Simulation summary

Within HSE, SnAl<sub>2</sub>PbO<sub>6</sub> (P4/mmm, #123) (remark: doubtful: the average over energy may be far from the value at the Fermi level itself, and can even change the other way) is found to have a N(E) within ~0.2 eV of E<sub>F</sub> of 0.054 states/eV per atom.
Ga<sub>2</sub>Ag<sub>2</sub>Y (I4/mmm, #139) (at 10 GPa) was studied in GGA-PBEsol, where its N(E) within ~0.2 eV of E<sub>F</sub> equals 0.521 states/eV per atom.